Relaxed structures from a DFT study of these cases:
- an O vacancy with added N near the interface of Al2O3 on 4H-SiC(0001)
- an O vacancy near the interface of Al2O3 on 4H-SiC(0001)

They can include metastable forms and reference structures, such as a clean host or a free molecule. Learned potentials proposed many of the starting structures, and made any amorphous part.

A periodic cell (Al50C75H4NO80Si75, charge +2, net moment 1 μB), relaxed in r2SCAN:
285
Lattice="11.0974 0 0 -0.4268 11.0892 0 0.2194 0.2714 24.2736" pbc="T T T"
C 8.175 0.786 0.117
C 10.319 3.067 0.215
C 7.308 3.736 0.204
C 4.274 4.436 0.17
C 6.475 6.648 0.216
C 0.421 8.194 0.199
C 5.575 9.623 0.175
C 0.049 0.085 0.263
C 5.172 1.513 0.307
C 3.413 7.52 0.271
C 8.667 8.9 0.255
C 2.568 10.483 0.262
C 2.209 2.335 0.358
C 1.277 5.223 0.356
C 9.451 5.966 0.42
Si 6.484 0.254 0.801
Si 8.601 2.507 0.786
Si 5.609 3.263 0.839
Si 4.739 6.179 0.767
Si 6.881 8.386 0.791
Si 0.46 1.835 0.881
Si 7.723 5.435 0.897
Si 1.696 7.004 0.868
Si 3.924 9.203 0.909
Si 0.872 9.869 0.882
Si 8.989 10.662 0.857
Si 3.494 1.068 0.98
Si 2.644 4.047 0.999
Si 10.695 4.721 1.049
Si 9.906 7.679 0.986
C 6.465 0.294 2.72
C 8.595 2.517 2.72
C 5.597 3.267 2.745
C 4.728 6.224 2.703
C 6.899 8.434 2.711
C 3.469 1.055 2.821
C 0.488 1.798 2.772
C 2.611 4.022 2.841
C 7.725 5.467 2.783
C 1.744 6.961 2.772
C 9.875 7.699 2.837
C 3.883 9.203 2.776
C 0.908 9.92 2.766
C 9.021 10.663 2.75
C 10.712 4.735 2.878
Si 1.755 0.553 3.417
Si 9.866 1.299 3.391
Si 6.891 2.024 3.364
Si 3.912 2.785 3.436
Si 8.991 4.229 3.431
Si 6.016 4.99 3.389
Si 3.044 5.754 3.42
Si 8.155 7.196 3.407
Si 5.184 7.942 3.363
Si 2.184 8.684 3.413
Si 10.295 9.431 3.417
Si 7.313 10.156 3.376
Si 4.345 10.908 3.415
Si 0.906 3.506 3.46
Si 0.054 6.469 3.461
C 1.759 0.554 5.303
C 9.869 1.302 5.289
C 6.88 2.032 5.271
C 3.9 2.778 5.316
C 0.91 3.509 5.333
C 9.004 4.247 5.314
C 6.017 4.998 5.286
C 3.042 5.742 5.309
C 0.056 6.471 5.333
C 8.156 7.21 5.297
C 5.175 7.949 5.269
C 2.188 8.686 5.301
C 10.3 9.437 5.301
C 7.31 10.162 5.274
C 4.326 10.907 5.298
Si 6.459 0.308 5.914
Si 3.468 1.05 5.93
Si 0.478 1.785 5.939
Si 8.578 2.527 5.926
Si 5.61 3.272 5.924
Si 2.617 4.014 5.944
Si 10.716 4.744 5.948
Si 7.726 5.488 5.928
Si 4.747 6.233 5.93
Si 9.864 7.712 5.93
Si 6.877 8.444 5.92
Si 3.897 9.181 5.926
Si 0.908 9.92 5.935
Si 9.014 10.666 5.917
Si 1.762 6.966 5.951
C 6.456 0.304 7.797
C 3.472 1.05 7.811
C 0.489 1.781 7.819
C 8.579 2.529 7.81
C 5.616 3.277 7.81
C 2.62 4.009 7.825
C 10.722 4.743 7.826
C 7.738 5.493 7.808
C 4.752 6.231 7.815
C 1.765 6.956 7.831
C 9.87 7.712 7.804
C 6.877 8.444 7.804
C 3.897 9.182 7.818
C 0.917 9.909 7.816
C 9.018 10.664 7.796
Si 8.155 0.801 8.432
Si 5.183 1.549 8.431
Si 10.289 3.012 8.442
Si 8.581 8.943 8.443
Si 10.731 11.142 8.443
Si 2.197 2.285 8.457
Si 7.314 3.786 8.468
Si 4.328 4.507 8.453
Si 1.331 5.234 8.472
Si 9.44 5.997 8.454
Si 6.458 6.721 8.463
Si 3.468 7.461 8.468
Si 0.477 8.187 8.46
Si 5.601 9.674 8.464
Si 2.615 10.421 8.463
C 8.151 0.797 10.312
C 5.18 1.567 10.306
C 10.285 2.995 10.315
C 4.328 4.502 10.341
C 9.456 6.011 10.32
C 6.465 6.719 10.341
C 0.487 8.17 10.347
C 8.58 8.947 10.316
C 10.742 11.124 10.324
C 2.209 2.288 10.36
C 7.325 3.806 10.381
C 1.329 5.214 10.372
C 3.462 7.457 10.362
C 5.598 9.671 10.367
C 2.619 10.43 10.361
Si 0.489 1.769 10.917
Si 8.576 2.514 10.911
Si 9.016 10.661 10.918
Si 6.453 0.314 10.958
Si 3.495 1.067 10.975
Si 5.621 3.285 10.951
Si 2.629 4.01 10.968
Si 10.691 4.73 10.96
Si 4.769 6.228 10.966
Si 1.758 6.925 10.983
Si 9.866 7.725 10.977
Si 6.886 8.433 11.008
Si 3.892 9.177 10.984
Si 0.92 9.882 10.97
Si 7.786 5.552 11.05
H 0.52 1.726 12.389
O 10.545 4.665 12.537
H 4.744 6.204 12.454
O 9.067 10.739 12.546
O 3.63 1.156 12.643
O 8.476 2.452 12.563
O 5.578 3.23 12.61
O 2.764 4.026 12.642
O 1.83 6.873 12.64
O 9.746 7.901 12.621
O 6.909 8.327 12.605
O 3.773 9.271 12.627
O 0.902 9.672 12.606
N 6.203 0.549 12.665
O 7.965 5.745 12.667
Al 4.218 10.838 13.534
Al 4.001 2.925 13.598
Al 8.097 7.434 13.573
Al 6.882 2.268 13.707
Al 9.351 4.05 13.686
Al 1.995 8.478 13.704
Al 10.175 9.417 13.717
Al 9.587 1.03 13.776
Al 2.546 5.436 13.952
O 10.355 2.599 14.144
O 10.511 11.105 14.402
O 7.991 0.992 14.625
O 7.723 3.728 14.576
O 8.692 8.909 14.624
O 2.709 10.152 14.617
O 5.092 1.956 14.669
O 3.924 4.418 14.742
O 2.872 7.099 14.738
O 0.462 8.722 14.783
O 2.054 1.713 14.884
Al 1.114 11.094 14.89
O 1.257 4.57 14.967
Al 0.718 2.823 15.079
O 9.748 5.201 15.056
O 7.616 6.813 15.243
O 5.157 10.446 15.157
Al 7.916 5.111 15.713
Al 6.689 11.172 15.802
Al 0.117 5.501 15.984
Al 3.829 9.612 16.09
Al 8.142 8.374 16.228
Al 4.733 1.389 16.276
Al 4.442 4.406 16.425
Al 2.841 7.165 16.499
O 10.961 2.388 16.643
Al 0.376 8.611 16.61
O 0.592 10.687 16.619
O 6.235 4.389 16.75
O 0.976 6.884 16.651
O 4.532 8.003 16.829
O 6.398 1.376 16.905
O 2.31 8.885 16.863
O 7.367 10.004 16.918
O 3.472 11.122 17.046
O 9.704 8.457 17.149
O 4.053 2.792 17.156
O 8.865 5.045 17.317
O 3.255 5.541 17.274
Al 0.232 0.943 17.571
O 0.328 4.704 17.639
Al 6.856 2.951 17.676
Al 10.025 3.566 17.749
O 7.295 7.44 17.723
Al 1.917 10.449 17.866
O 8.527 2.602 18.081
Al 5.632 7.775 18.199
O 1.84 1.11 18.392
Al 1.864 5.179 18.398
Al 8.641 6.459 18.355
Al 3.274 2.131 18.589
O 0.573 9.073 18.623
O 9.665 11.215 18.561
Al 7.114 10.306 18.693
O 5.539 9.473 18.901
Al 9.889 9.064 18.96
O 10.618 2.619 19.244
O 2.372 3.572 19.208
O 6.169 3.45 19.348
Al 9.149 1.458 19.399
O 9.818 7.233 19.418
O 2.686 9.999 19.366
O 4.592 1.19 19.487
O 5.362 6.448 19.504
O 7.361 0.805 19.575
O 8.187 9.299 19.618
O 1.685 6.442 19.676
Al 4.302 10.474 19.664
O 8.135 5.5 19.773
Al 1.775 8.414 19.824
Al 6.474 5.103 19.929
Al 1.009 2.836 20.102
Al 5.942 2.031 20.432
O 3.371 8.118 20.612
Al 9.429 6.281 20.915
O 1.52 1.366 21.045
Al 4.429 6.878 21.025
O 10.206 9.678 20.979
O 9.625 1.147 21.207
O 0.685 4.175 21.191
Al 1.509 5.81 21.407
Al 8.507 9.178 21.403
O 4.501 10.331 21.439
Al 11.165 0.251 21.468
O 1.365 9.092 21.521
O 4.436 2.56 21.607
O 3.421 5.474 21.601
O 11.022 6.831 21.74
O 8.283 7.39 21.72
O 7.209 2.332 21.794
O 6.434 5.136 21.779
O 5.713 7.87 21.854
O 9.247 4.685 22.019
Al 3.025 9.326 22.017
O 7.264 10.35 21.976
Al 3.002 1.449 22.101
Al 8.259 0.935 22.366
Al 7.655 3.951 22.504
Al -0.022 8.522 22.497
Al 5.744 9.592 22.475
Al 3.957 4.07 22.596
Al 6.876 6.777 22.555
Al 10.84 4.197 22.718
O 2.744 10.966 23.041
O 0.385 0.356 23.14
O 3.515 8.065 23.14
O 9.355 9.146 23.129
O 2.61 2.82 23.174
O 1.23 5.253 23.223
H 5.366 1.778 23.486
H 9.722 6.286 23.605

A periodic cell (Al50C75H4NO80Si75, net moment 1 μB), relaxed in r2SCAN:
285
Lattice="11.0974 0 0 -0.4268 11.0892 0 0.2194 0.2714 24.2736" pbc="T T T"
C 8.168 0.798 0.119
C 10.318 3.086 0.228
C 7.304 3.749 0.207
C 4.272 4.441 0.169
C 6.472 6.659 0.22
C 0.43 8.213 0.197
C 5.572 9.63 0.179
C 0.05 0.096 0.285
C 5.165 1.524 0.31
C 3.422 7.519 0.286
C 8.665 8.917 0.265
C 2.58 10.481 0.281
C 2.204 2.341 0.371
C 1.285 5.242 0.379
C 9.452 5.985 0.423
Si 6.473 0.27 0.797
Si 8.597 2.526 0.787
Si 5.598 3.277 0.838
Si 4.729 6.194 0.765
Si 6.88 8.404 0.788
Si 8.992 10.688 0.85
Si 0.45 1.846 0.882
Si 7.721 5.455 0.895
Si 1.693 7.024 0.865
Si 3.912 9.215 0.904
Si 0.864 9.903 0.876
Si 3.482 1.079 0.977
Si 2.63 4.062 0.997
Si 9.907 7.706 0.983
Si 10.697 4.749 1.053
C 6.461 0.313 2.719
C 8.593 2.538 2.721
C 5.594 3.286 2.746
C 4.727 6.241 2.705
C 6.898 8.454 2.71
C 9.019 10.684 2.75
C 3.465 1.075 2.823
C 0.486 1.82 2.777
C 2.611 4.041 2.845
C 7.725 5.487 2.783
C 1.742 6.985 2.774
C 9.876 7.723 2.838
C 3.882 9.222 2.777
C 0.908 9.941 2.771
C 10.711 4.758 2.883
Si 1.75 0.575 3.416
Si 9.863 1.321 3.388
Si 6.885 2.048 3.357
Si 3.906 2.807 3.433
Si 8.989 4.254 3.427
Si 6.011 5.015 3.384
Si 3.038 5.778 3.412
Si 8.155 7.221 3.4
Si 5.177 7.966 3.355
Si 2.179 8.71 3.41
Si 10.295 9.458 3.414
Si 7.311 10.181 3.368
Si 4.337 10.929 3.409
Si 0.904 3.529 3.459
Si 0.054 6.497 3.46
C 1.756 0.581 5.307
C 9.866 1.33 5.288
C 6.879 2.063 5.265
C 3.897 2.804 5.319
C 0.907 3.537 5.335
C 9.002 4.278 5.314
C 6.014 5.027 5.284
C 3.038 5.772 5.305
C 0.053 6.5 5.336
C 8.155 7.238 5.293
C 5.171 7.979 5.268
C 2.183 8.715 5.305
C 10.3 9.465 5.304
C 7.309 10.193 5.269
C 4.323 10.936 5.296
Si 6.459 0.34 5.898
Si 3.466 1.074 5.931
Si 0.476 1.81 5.935
Si 8.578 2.557 5.917
Si 5.61 3.302 5.917
Si 2.616 4.045 5.937
Si 10.715 4.773 5.944
Si 7.722 5.518 5.922
Si 4.744 6.262 5.92
Si 1.759 6.994 5.948
Si 9.863 7.739 5.928
Si 6.877 8.473 5.902
Si 3.891 9.211 5.921
Si 0.91 9.948 5.94
Si 9.014 10.693 5.91
C 6.456 0.35 7.78
C 3.465 1.081 7.817
C 0.481 1.813 7.815
C 8.578 2.57 7.803
C 5.615 3.316 7.806
C 2.616 4.051 7.819
C 10.715 4.78 7.826
C 7.729 5.535 7.809
C 4.743 6.27 7.81
C 1.754 6.993 7.832
C 9.863 7.748 7.809
C 6.874 8.484 7.787
C 3.885 9.222 7.82
C 0.916 9.945 7.831
C 9.018 10.699 7.798
Si 8.161 0.842 8.408
Si 5.178 1.588 8.417
Si 2.191 2.325 8.441
Si 10.291 3.046 8.433
Si 4.327 4.542 8.442
Si 9.436 6.029 8.449
Si 6.448 6.767 8.44
Si 8.577 8.977 8.428
Si 5.6 9.717 8.416
Si 10.733 11.173 8.448
Si 7.318 3.823 8.459
Si 1.326 5.267 8.469
Si 3.459 7.495 8.458
Si 0.471 8.221 8.463
Si 2.612 10.457 8.491
C 8.169 0.852 10.292
C 5.182 1.615 10.291
C 2.197 2.343 10.322
C 10.287 3.036 10.31
C 4.333 4.543 10.336
C 9.439 6.048 10.325
C 6.442 6.791 10.334
C 8.567 8.99 10.321
C 5.599 9.738 10.302
C 10.743 11.159 10.341
C 7.337 3.856 10.381
C 1.315 5.256 10.378
C 3.443 7.502 10.352
C 0.465 8.209 10.358
C 2.614 10.474 10.434
Si 6.454 0.391 10.877
Si 0.498 1.817 10.9
Si 8.588 2.563 10.913
Si 5.637 3.328 10.932
Si 4.742 6.277 10.948
Si 6.858 8.512 10.925
Si 9.014 10.712 10.912
Si 3.486 1.157 11.01
Si 2.623 4.055 10.957
Si 10.67 4.769 10.958
Si 7.75 5.622 11.024
Si 1.739 6.971 10.979
Si 9.84 7.759 10.964
Si 3.909 9.221 10.964
Si 0.904 9.908 11.016
H 0.537 1.779 12.373
H 4.738 6.256 12.437
O 10.476 4.685 12.538
N 6.448 0.46 12.628
O 3.558 1.458 12.592
O 8.53 2.449 12.577
O 5.673 3.259 12.588
O 2.788 4.103 12.627
O 7.802 5.932 12.625
O 1.781 6.904 12.634
O 9.651 7.927 12.619
O 6.791 8.579 12.636
O 4.112 9.178 12.587
O 9.048 10.745 12.551
O 0.818 9.625 12.655
Al 5.58 9.829 13.294
Al 4.104 2.9 13.524
Al 8.06 7.467 13.575
Al 6.911 2.25 13.718
Al 9.433 3.945 13.733
Al 10.138 9.377 13.737
Al 9.626 0.982 13.801
Al 1.797 8.326 13.821
Al 2.561 5.331 13.985
O 10.436 2.526 14.173
O 10.54 11.034 14.421
O 7.782 3.718 14.562
O 8.578 8.957 14.625
O 2.565 9.817 14.61
O 8.044 0.968 14.678
O 5.242 2.005 14.659
O 3.952 4.353 14.746
O 2.801 6.967 14.772
O 0.272 8.482 14.827
Al 1.182 10.994 14.849
O 2.098 1.595 15.009
O 1.281 4.471 15.011
O 9.79 5.139 15.079
O 5.427 10.067 15.069
Al 0.779 2.721 15.15
O 7.652 6.794 15.239
Al 7.966 5.084 15.711
Al 6.735 11.13 15.85
Al 3.837 9.488 15.897
Al 0.148 5.43 16.014
Al 4.699 1.397 16.185
Al 8.139 8.357 16.259
Al 4.463 4.353 16.427
Al 2.857 7.083 16.534
O 0.611 10.555 16.591
O 10.967 2.3 16.68
O 6.251 4.33 16.746
O 0.999 6.79 16.739
Al 0.37 8.524 16.671
O 4.557 7.894 16.767
O 3.538 11.016 16.824
O 6.357 1.299 16.894
O 2.343 8.78 16.895
O 7.432 9.995 16.981
O 4.052 2.745 17.154
O 9.688 8.384 17.175
O 8.874 5.011 17.329
O 3.274 5.465 17.298
Al 0.279 0.823 17.54
Al 6.84 2.879 17.674
O 0.331 4.62 17.654
O 7.286 7.403 17.718
Al 10.021 3.502 17.765
Al 2.021 10.395 17.755
O 8.519 2.533 18.052
Al 5.616 7.725 18.18
O 1.911 1.031 18.291
Al 1.853 5.155 18.408
Al 8.644 6.434 18.361
Al 3.27 2.107 18.601
O 0.564 8.994 18.624
O 9.713 11.175 18.584
Al 7.108 10.257 18.732
O 5.533 9.422 18.884
Al 9.899 9.028 19.005
O 2.349 3.527 19.213
O 10.581 2.62 19.29
O 6.164 3.415 19.344
O 2.712 9.969 19.293
Al 9.157 1.412 19.401
O 9.816 7.193 19.433
O 4.599 1.148 19.459
O 5.349 6.419 19.501
O 7.362 0.767 19.571
O 8.189 9.259 19.646
O 1.698 6.415 19.685
Al 4.311 10.429 19.668
O 8.122 5.479 19.776
Al 1.791 8.407 19.811
Al 6.465 5.074 19.933
Al 0.976 2.846 20.133
Al 5.919 2.009 20.447
O 3.38 8.119 20.608
Al 9.427 6.262 20.933
O 1.514 1.353 21.01
Al 4.428 6.873 21.037
O 10.21 9.658 20.974
O 9.609 1.109 21.205
O 0.675 4.186 21.205
Al 1.51 5.813 21.429
Al 8.512 9.162 21.437
O 4.513 10.313 21.43
O 1.375 9.102 21.501
Al 10.732 11.325 21.481
O 4.417 2.541 21.587
O 3.424 5.463 21.599
O 11.025 6.841 21.738
O 8.286 7.372 21.737
O 7.201 2.32 21.789
O 6.431 5.121 21.779
O 5.725 7.859 21.841
O 9.246 4.678 22.023
Al 3.025 9.33 22.039
O 7.259 10.338 21.98
Al 2.97 1.439 22.116
Al 8.253 0.923 22.382
Al 7.653 3.94 22.514
Al -0.004 8.527 22.508
Al 5.741 9.576 22.491
Al 3.947 4.059 22.608
Al 6.873 6.764 22.567
Al 10.843 4.215 22.747
O 2.761 10.966 23.028
O 0.409 0.385 23.133
O 3.531 8.061 23.134
O 9.363 9.159 23.128
O 2.603 2.822 23.167
O 1.232 5.266 23.226
H 5.358 1.786 23.49
H 9.726 6.307 23.609

A periodic cell (Al50C75H4NO80Si75, charge -1), relaxed in r2SCAN:
285
Lattice="11.0974 0 0 -0.4268 11.0892 0 0.2194 0.2714 24.2736" pbc="T T T"
C 8.171 0.789 0.123
C 10.321 3.074 0.223
C 7.309 3.741 0.212
C 4.276 4.433 0.175
C 6.478 6.65 0.223
C 0.429 8.201 0.207
C 5.578 9.621 0.182
C 0.05 0.083 0.296
C 5.169 1.512 0.315
C 3.424 7.51 0.284
C 8.668 8.905 0.268
C 2.581 10.471 0.282
C 2.207 2.33 0.377
C 1.287 5.231 0.377
C 9.454 5.974 0.426
Si 6.478 0.26 0.806
Si 8.6 2.515 0.792
Si 5.603 3.266 0.844
Si 4.734 6.185 0.769
Si 6.883 8.395 0.796
Si 0.453 1.834 0.885
Si 7.725 5.444 0.903
Si 1.697 7.012 0.868
Si 3.917 9.204 0.905
Si 0.867 9.89 0.884
Si 8.993 10.676 0.859
Si 3.486 1.067 0.982
Si 2.632 4.051 1.001
Si 9.908 7.694 0.992
Si 10.7 4.736 1.052
C 6.466 0.297 2.725
C 8.597 2.522 2.725
C 5.6 3.27 2.749
C 4.733 6.226 2.707
C 6.902 8.438 2.716
C 3.47 1.059 2.825
C 0.489 1.803 2.778
C 2.615 4.026 2.846
C 7.729 5.472 2.788
C 1.747 6.968 2.776
C 9.878 7.705 2.845
C 3.887 9.206 2.779
C 0.912 9.924 2.776
C 9.019 10.667 2.757
C 10.715 4.742 2.882
Si 1.754 0.558 3.42
Si 9.866 1.304 3.397
Si 6.89 2.029 3.368
Si 3.911 2.791 3.437
Si 8.993 4.236 3.435
Si 6.016 4.998 3.391
Si 3.044 5.761 3.418
Si 8.157 7.205 3.412
Si 5.182 7.95 3.364
Si 2.185 8.693 3.416
Si 10.297 9.441 3.422
Si 7.313 10.163 3.382
Si 4.342 10.912 3.417
Si 0.908 3.513 3.462
Si 0.059 6.48 3.465
C 1.761 0.561 5.305
C 9.871 1.308 5.294
C 6.883 2.037 5.275
C 3.903 2.785 5.317
C 0.913 3.516 5.335
C 9.007 4.253 5.318
C 6.021 5.005 5.288
C 3.045 5.75 5.309
C 0.06 6.479 5.338
C 8.158 7.218 5.303
C 5.178 7.957 5.273
C 2.191 8.694 5.308
C 10.301 9.444 5.306
C 7.311 10.169 5.28
C 4.329 10.914 5.301
Si 6.462 0.313 5.923
Si 3.471 1.055 5.932
Si 0.482 1.789 5.941
Si 8.581 2.531 5.932
Si 5.615 3.279 5.926
Si 2.622 4.02 5.944
Si 7.729 5.494 5.933
Si 4.753 6.24 5.931
Si 9.868 7.718 5.937
Si 6.879 8.451 5.929
Si 3.903 9.189 5.933
Si 0.913 9.925 5.939
Si 9.015 10.671 5.925
Si 10.721 4.75 5.95
Si 1.768 6.973 5.954
C 6.455 0.316 7.803
C 3.471 1.06 7.808
C 0.489 1.79 7.818
C 8.581 2.537 7.813
C 5.619 3.288 7.806
C 2.622 4.02 7.823
C 10.725 4.752 7.827
C 7.74 5.503 7.811
C 4.754 6.244 7.817
C 1.768 6.967 7.834
C 9.871 7.722 7.81
C 6.876 8.457 7.814
C 3.9 9.195 7.825
C 0.918 9.92 7.819
C 9.016 10.674 7.803
Si 8.152 0.807 8.447
Si 5.184 1.559 8.438
Si 10.293 3.018 8.439
Si 4.335 4.515 8.447
Si 10.732 11.148 8.443
Si 2.201 2.293 8.452
Si 7.319 3.792 8.467
Si 1.336 5.241 8.469
Si 9.445 6.002 8.454
Si 6.465 6.73 8.466
Si 3.475 7.473 8.47
Si 0.482 8.195 8.461
Si 8.583 8.95 8.45
Si 5.606 9.69 8.486
Si 2.621 10.432 8.466
C 8.147 0.805 10.322
C 5.182 1.579 10.291
C 10.288 3.007 10.311
C 4.331 4.517 10.335
C 9.46 6.017 10.322
C 6.47 6.728 10.346
C 8.581 8.956 10.325
C 10.741 11.134 10.323
C 2.207 2.304 10.352
C 7.331 3.81 10.381
C 1.331 5.228 10.373
C 3.465 7.474 10.366
C 0.49 8.182 10.351
C 5.599 9.692 10.388
C 2.62 10.447 10.367
Si 0.489 1.782 10.905
Si 8.578 2.514 10.9
Si 5.619 3.286 10.935
Si 9.007 10.677 10.918
Si 3.503 1.095 10.972
Si 2.63 4.025 10.953
Si 10.69 4.741 10.957
Si 7.784 5.559 11.043
Si 4.769 6.243 10.956
Si 1.761 6.942 10.976
Si 9.863 7.737 10.966
Si 6.876 8.452 11.015
Si 3.896 9.201 10.986
Si 0.92 9.902 10.963
Si 6.438 0.347 11.06
H 0.521 1.738 12.378
H 4.738 6.212 12.446
O 10.555 4.658 12.537
O 3.591 1.203 12.644
O 8.508 2.451 12.561
O 5.587 3.26 12.596
O 2.769 4.045 12.632
O 1.845 6.889 12.639
O 9.759 7.896 12.619
O 6.919 8.296 12.611
O 3.762 9.292 12.64
O 0.902 9.691 12.606
O 9.112 10.732 12.552
N 6.294 0.509 12.716
O 7.981 5.733 12.666
Al 4.335 10.905 13.489
Al 6.88 2.153 13.635
Al 4.036 2.933 13.555
Al 8.116 7.42 13.56
Al 9.343 4.021 13.663
Al 2.041 8.513 13.681
Al 10.185 9.423 13.694
Al 9.6 1.023 13.784
Al 2.555 5.44 13.933
O 10.376 2.593 14.143
O 10.513 11.096 14.427
O 7.725 3.707 14.566
O 8.714 8.893 14.626
O 2.714 10.14 14.638
O 8.065 1.02 14.707
O 5.075 1.954 14.665
O 3.929 4.42 14.731
O 2.886 7.097 14.739
O 0.481 8.729 14.774
Al 1.118 11.063 14.893
O 2.036 1.679 14.954
O 1.272 4.56 14.971
O 9.757 5.181 15.05
Al 0.723 2.811 15.086
O 7.631 6.802 15.245
O 5.144 10.49 15.221
Al 7.93 5.089 15.685
Al 6.709 11.181 15.808
Al 0.123 5.487 15.972
Al 3.811 9.621 16.091
Al 8.15 8.367 16.221
Al 4.731 1.35 16.255
Al 4.436 4.38 16.411
Al 2.842 7.156 16.494
O 0.971 6.878 16.638
Al 0.375 8.607 16.591
O 0.579 10.652 16.634
O 10.947 2.389 16.655
O 6.221 4.382 16.757
O 4.528 7.999 16.835
O 6.387 1.369 16.923
O 2.306 8.869 16.886
O 7.375 9.995 16.922
O 4.048 2.768 17.145
O 3.447 11.118 17.078
O 9.708 8.451 17.155
O 8.862 5.04 17.31
O 3.25 5.528 17.273
Al 0.218 0.925 17.549
O 0.326 4.703 17.64
Al 6.84 2.946 17.674
O 7.291 7.435 17.726
Al 10.016 3.566 17.752
Al 1.9 10.432 17.886
O 8.512 2.611 18.093
Al 5.629 7.772 18.204
O 1.813 1.099 18.395
Al 1.865 5.169 18.402
Al 8.633 6.446 18.351
Al 3.263 2.104 18.57
O 0.573 9.063 18.646
O 9.645 11.228 18.552
Al 7.121 10.303 18.694
O 5.54 9.472 18.901
Al 9.892 9.045 18.971
O 2.367 3.554 19.198
O 10.598 2.643 19.263
Al 9.139 1.465 19.405
O 6.158 3.449 19.356
O 9.814 7.216 19.413
O 2.679 10.005 19.388
O 4.584 1.186 19.492
O 5.36 6.449 19.517
O 7.358 0.799 19.578
O 8.189 9.291 19.624
O 1.688 6.431 19.682
Al 4.301 10.471 19.668
O 8.131 5.49 19.771
Al 1.778 8.409 19.841
Al 6.469 5.101 19.939
Al 1.001 2.833 20.104
Al 5.924 2.035 20.446
O 3.381 8.119 20.608
Al 9.43 6.274 20.919
O 1.512 1.367 21.046
O 10.208 9.687 20.97
Al 4.431 6.884 21.054
O 9.614 1.149 21.208
O 0.687 4.175 21.194
Al 1.507 5.809 21.424
Al 8.516 9.179 21.416
O 4.517 10.322 21.436
Al 11.153 0.258 21.49
O 1.37 9.073 21.532
O 4.43 2.558 21.611
O 3.425 5.468 21.604
O 11.018 6.838 21.733
O 8.285 7.386 21.714
O 7.206 2.336 21.796
O 6.443 5.139 21.784
O 5.731 7.873 21.854
O 9.252 4.683 22.019
Al 3.028 9.333 22.035
O 7.269 10.351 21.979
Al 2.986 1.446 22.119
Al 8.258 0.937 22.383
Al 7.658 3.952 22.519
Al -0.012 8.521 22.526
Al 5.75 9.591 22.49
Al 3.945 4.064 22.616
Al 6.885 6.779 22.569
Al 10.849 4.2 22.735
O 2.756 10.966 23.03
O 0.384 0.35 23.145
O 3.531 8.055 23.131
O 9.359 9.139 23.128
O 2.604 2.822 23.175
O 1.23 5.261 23.221
H 5.364 1.776 23.495
H 9.727 6.294 23.612
